Crystal, Method, Elastic constant C33 [GPa], Elastic constant C44 [GPa], Elastic constant C66 [GPa], expt.
NaCl-type lithium bromide, r2SCAN0, 48.6, 21.7, 21.7, "C44 19.1 GPa (rock salt, single crystal)"